Simulation summary

crystal, symmetry, system, theory, result
ordered Al0.75Ga0.25, Pm-3m, -, AM05, mean atomic volume 16.2 Å3/atom
BaMnP, P4/nmm, -, SevenNet-0 (machine-learned potential), C11 71.43 GPa; C12 20.77 GPa; C13 2.30 GPa; C33 7.61 GPa; C44 -0.09 GPa
BrCs2F6Fe, I4/mmm, [110] axis strained uniaxially by -1.2%, r2SCAN, magnetic moment per atom 0.50 μB per atom
Mo2S4V, C2/m, "+2.4% strain along the [001] axis, no transverse cell relaxation", r2SCAN, magnetic moment per atom 0.37 μB per atom